Computed values

Crystal  Space group  measured  Functional  Result
RbPaS3 (rubidium protactinium sulfide)  Pm-3m  -  DFT-r2SCAN  volume 29.1 A^3/atom
La2S (lanthanum sulfide)  P-3m1  -  DFT-PBE  ρ 5.28 g/cm^3; energy relative to competing phases 163 meV/atom; cohesion energy 5.13 eV/atom; electronic density of states at the Fermi level N(EF) 0.70 per eV per atom
Pm4Bi2O9  C2/m  -  DFT-r2SCAN  volume 16.8 A^3/atom
dicalcium ferrite  Cmce  -  r2SCAN+U  theoretical E_gap 2.77 eV
metaboric acid  R3  HBO2 (III, orthorhombic, Pnma): formation enthalpy -188.5 kcal/mol (single crystal, 298 K, solution calorimetry)  DFT-r2SCAN  formation energy from the elements -1.97 eV/atom
EuGa2H8 (europium gallium hydride)  I4/m  -  r2SCAN+U, with Eu²⁺ and U = 5 eV  position of the lowest unoccupied 4f level (r2SCAN+U) 11.2 eV; uppermost filled 4f level position calculated with r2SCAN + Hubbard U 0.9 eV
LuAgCu4S4 (lutetium silver copper sulfide)  Pc  -  DFT-HSE06  formation energy from the elements -0.73 eV/atom
Rb3LuBr6 (rubidium lutetium bromide)  P21/c  -  r2SCAN+rVV10  modulus of rigidity 5 GPa; tensile modulus 14 GPa